Computed values

r²SCAN run on ScAs2S4I in P4/mmm finished: density = 3.417 g/cm³, mean distance to the nearest neighbour = 2.528 Å, lattice constant a = 4.554 Å, lattice constant c = 10.54 Å, mean distance from the As site to its 4 nearest neighbours = 2.439 Å
GGA-PBE run on NiNb2Se6 in #136 finished: density = 5.935 g/cm³, mean distance to the nearest neighbour = 2.452 Å, lattice constant a = 6.064 Å, lattice constant c = 10.93 Å, mean distance from the Ni site to its 6 nearest neighbours = 2.444 Å
GGA-PBE run on Heusler MgNi2In, ε_biax = -0.75% in the (001) plane finished: density = 7.216 g/cm³, mean distance to the nearest neighbour = 2.677 Å, shortest distance from In to its first shell of neighbours = 2.677 Å, longest distance from In to its first shell of neighbours = 2.677 Å, strain normal to the (001) plane = 1.160 %
GGA-PBE run on Ba2OSe in #156 finished: density = 4.144 g/cm³, mean distance to the nearest neighbour = 2.741 Å, lattice constant a = 4.655 Å, lattice constant c = 7.894 Å, mean distance from the Se site to its 4 nearest neighbours = 3.076 Å
GGA-PBE run on Ga3O4 in #227, under uniaxial strain of -0.8% in the [001] direction finished: density = 5.692 g/cm³, mean distance to the nearest neighbour = 2.042 Å, shortest distance from Ga to its first shell of neighbours = 2.041 Å, longest distance from Ga to its first shell of neighbours = 2.055 Å, mean transverse strain = 0.303 %
GGA-PBEsol run on Hf2ZrVO8 in #12 finished: density = 8.521 g/cm³, mean distance to the nearest neighbour = 2.107 Å, lattice constant a = 11.70 Å, lattice constant b = 3.508 Å, lattice constant c = 6.046 Å, β of the conventional cell = 99.86 °
PBE+D3(BJ) run on CdO in Fm-3m finished: density = 8.108 g/cm³, mean distance to the nearest neighbour = 2.360 Å, lattice constant a = 4.721 Å, mean distance from the Cd site to its 2 nearest neighbours = 2.360 Å; vs expt.: density 8.15 g/cm³ (293 K, crystalline), a = 4.7 Å
GGA-PBEsol run on SnAlGe2 in #25 finished: density = 5.957 g/cm³, mean distance to the nearest neighbour = 2.742 Å, lattice constant a = 4.951 Å, lattice constant b = 5.471 Å, lattice constant c = 2.994 Å, mean distance from the Al site to its 6 nearest neighbours = 2.841 Å
r²SCAN run on ZrWN2 in #166 finished: density = 11.43 g/cm³, mean distance to the nearest neighbour = 2.213 Å, lattice constant a = 3.184 Å, lattice constant c = 15.05 Å, mean distance from the W site to its 6 nearest neighbours = 2.200 Å
GGA-PBE run on MgCu3O4 in Cm finished: density = 4.893 g/cm³, mean distance to the nearest neighbour = 1.954 Å, lattice constant a = 11.92 Å, lattice constant b = 3.231 Å, lattice constant c = 5.530 Å, β of the conventional cell = 117.2 °
GGA-PBEsol run on ordered Mg0.25Cd0.75O in #156 finished: density = 5.804 g/cm³, mean distance to the nearest neighbour = 2.113 Å, lattice constant a = 3.523 Å, lattice constant c = 22.65 Å, mean distance from the Cd site to its 4 nearest neighbours = 2.181 Å
PBE+D3(BJ) run on Re2SSe3 in P3m1 finished: density = 9.632 g/cm³, mean distance to the nearest neighbour = 2.482 Å, lattice constant a = 3.180 Å, lattice constant c = 12.63 Å, mean distance from the Re site to its 6 nearest neighbours = 2.502 Å
r²SCAN run on BiSbSe3 in #71 finished: density = 6.815 g/cm³, mean distance to the nearest neighbour = 2.866 Å, lattice constant a = 4.151 Å, lattice constant b = 6.005 Å, lattice constant c = 22.20 Å, mean distance from the Se site to its 6 nearest neighbours = 3.047 Å
GGA-PBE run on MgCu2 in #139, under uniaxial strain of -1.5% in the [100] direction finished: density = 5.802 g/cm³, mean distance to the nearest neighbour = 2.602 Å, shortest distance from Cu to its first shell of neighbours = 2.539 Å, mean transverse strain = 0.869 %; vs expt.: unstrained MgCu2 (Fd-3m): density 5.76 g/cm³ (single crystal, 298 K)
GGA-PBEsol run on Sc4GaN5 in I4/m finished: density = 4.888 g/cm³, mean distance to the nearest neighbour = 2.201 Å, lattice constant a = 6.992 Å, lattice constant c = 4.441 Å, mean distance from the Ga site to its 6 nearest neighbours = 2.209 Å
GGA-PBEsol run on Ba2LaCu2BiO7 in #25 finished: density = 7.412 g/cm³, mean distance to the nearest neighbour = 2.201 Å, lattice constant a = 3.863 Å, lattice constant c = 3.904 Å, mean distance from the Bi site to its 4 nearest neighbours = 2.260 Å